KAsH2 (C2, no. 5); r²SCAN; volume 21 Å³ per atom